Calculated properties

Crystal & Space group & experimental value & Theory & Frequency of the strongest IR mode [cm-1] & Integrated IR intensity (strongest peak) [km/mol] & Total infrared absorption intensity [km/mol] & Highest polar LO phonon frequency [cm-1] \\
\hline
HgCdTe2 & Pmn2_1, no. 31 & - & r2SCAN+rVV10 and r2SCAN & 117 & 111 & 525 & 157 \\
RbVP2S7 & C2 & - & r2SCAN+rVV10 and HSE06 & 598 & 961 & 4459 & 632 \\
ZnMnO(PO4) & C2/c, no. 15 & - & r2SCAN+U and HSE06 & 672 & 1446 & 6756 & 1142 \\
Mg3Ta2O8 & Cmce, no. 64 & - & r2SCAN meta-GGA & 752 & 1421 & 8712 & 892 \\
cubic spinel zinc germanate & - & - & r2SCAN meta-GGA & 635 & 2110 & 4416 & 753 \\
BaMnFeF7 & P2_1/c, no. 14 & - & r2SCAN+U and HSE06 & 474 & 361 & 2773 & 563 \\
Ag5Ni2F12 & C2/m, no. 12 & - & r2SCAN+U and HSE06 & 373 & 1587 & 3920 & 478 \\
MgZnW2N4 & P-3m1 & - & r2SCAN meta-GGA & 563 & 1636 & 4992 & 803 \\
CsCl-type magnesium oxide & - & MgO (NaCl type, Fm-3m): zone-centre LO phonon 718 cm⁻¹ & r2SCAN meta-GGA & 120 & 1386 & 1386 & 628 \\
Ba2BiFeS5 & Pnma, no. 62 & - & r2SCAN+rVV10 and HSE06 & 283 & 347 & 3317 & 403 \\
Cd3O2Cl2 & P21/c & - & r2SCAN meta-GGA & 408 & 505 & 2387 & 546 \\
BaZrV2O8 & P-3m1, no. 164 & - & r2SCAN meta-GGA & 732 & 9585 & 16199 & 988 \\
ZnAlSbTe & R3m, no. 160 & - & r2SCAN+rVV10 and r2SCAN & 324 & 334 & 781 & 337 \\
Cs2ZrO3 (cesium zirconate) & Cmcm, no. 63 & - & r2SCAN meta-GGA & 356 & 1473 & 3656 & 725 \\
ScSnMoO6 & P42nm & - & PBEsol+U & 364 & 2636 & 13070 & 758 \\
KFe2S3 & Cmcm, no. 63 & - & r2SCAN and HSE06 & 326 & 501 & 989 & 418 \\
Al8SbAs7 & F-43m & - & r2SCAN meta-GGA & 352 & 3724 & 5363 & 389 \\
MnIn2TeO8 & Cmmm, no. 65 & - & r2SCAN+U and HSE06 & 541 & 2302 & 11202 & 839 \\
KNaSmNbO5 & P4/nmm, no. 129 & - & r2SCAN meta-GGA & 359 & 1671 & 5922 & 845 \\
SrYO(BO3) & Pnma & - & r2SCAN meta-GGA & 1184 & 1230 & 5408 & 1347 \\
LaMg3Sb3 & R-3, no. 148 & - & r2SCAN+rVV10 and r2SCAN & 224 & 977 & 2462 & 266 \\
SnNb2O6 (tin niobate) & C2/c, no. 15 & - & r2SCAN meta-GGA & 499 & 3413 & 17807 & 902 \\
Li3NbO4 (lithium orthoniobate) & Pmn2_1, no. 31 & - & r2SCAN meta-GGA & 711 & 899 & 4819 & 867 \\
zircon-type ZrSiO4 & - & - & r2SCAN meta-GGA & 868 & 2536 & 6304 & 1100 \\
SrRu2O6 & P6_3/mcm, no. 193 & - & r2SCAN and HSE06 & 477 & 9180 & 12472 & 711 \\
K2TiSi3O9 & R3, no. 146 & - & r2SCAN meta-GGA & 909 & 2708 & 14134 & 1119 \\
Al4CON2 & I-42m, no. 121 & - & r2SCAN meta-GGA & 647 & 3155 & 8404 & 945 \\
Rb2KYF6 & P21/c & - & r2SCAN meta-GGA & 388 & 372 & 1927 & 461 \\
NaNi(SO4)F·2H2O & P2_1/m, no. 11 & - & r2SCAN+U and HSE06 & 3596 & 1724 & 9769 & 3634 \\
Ba2CaB6O12 & R-3c, no. 167 & - & r2SCAN meta-GGA & 1247 & 5910 & 16294 & 1521 \\
wurtzite magnesium selenide & P6_3mc, no. 186 & - & r2SCAN+rVV10 and r2SCAN & 279 & 368 & 567 & 347 \\
Ag2CuAlO4 & P2/m, no. 10 & - & r2SCAN and HSE06 & 493 & 1378 & 4099 & 644 \\